Simulation summary

amorphous SiO2 bearing 4.1 OH groups per square nanometer, surface O atom (bonded to Si, and to Ga of the adsorbate; level with the adsorbate-free surface's top heavy atom; one of 2 alike) beside the adsorbed product of the step O-H* + O-GaEt2* → (O)2GaEt* + C2H6 (earlier: GaEt3 binds at O-H and loses Et as C2H6), areal coverage of 0.69 per square nanometer / HSE06 ΔSCF on r2SCAN+rVV10 geometries (remark: its lab check passed, but had no case like this; one small patch, and a learned potential made the glass; the surface is metastable, as it has a lower form; the product may have lower forms) / core-level O 1s binding energy (from the vacuum level of the adsorbate-free surface, calibrated to one measured line): 537.28 eV / core-level O 1s binding-energy shift (relative to the substrate's own line): -0.89 eV